Calculated properties

Calculations on the band of the Si-O stretch of OH bonded to Si (mixed with the motion of the slab's own bonds; 2 modes per cell) at the reacting site after the step O-HfI3* + H2O → O-HfI2(OH)* + HI (earlier: HfI4 binds at O-H and loses I as HI) on α-cristobalite SiO2(101) with a single-silanol density of 4.9 nm⁻² (lateral cell size 1.6 nm²) with rev-vdW-DF2 (remark: such values missed their lab check in r2SCAN+rVV10; the product may have lower forms) yield an intensity-weighted band centre (harmonic) of 952 cm^-1.